Computed values

crystal  space group  functional  remark  DMFT power factor in the paramagnetic state at 600 K [μW/(cm K²)]
intermetallic MnNi<sub>7</sub>  Fm-3m, #225  r2SCAN+DMFT at 600 K with a fixed double counting  sensitive to the assumed scattering  7.7